First-principles data

bare NiAl (110) substrate, C atom (in CO; bonded to O, and to Ni of the surface) of reacted Cr(CO)6 (split into C5CrO5 (on Al and Ni) and CO (on Ni)), areal coverage of 1.08 per square nanometer / r²SCAN on r²SCAN+rVV10 geometries (remark: other products may be lower) / Bader charge on C in the ground state 0.90 e / Bader charge on core-ionised C, counting the hole's positive charge 0.20 e / adsorbate's uptake of Bader electrons in response to core ionisation (overstates the charge transfer) 1.12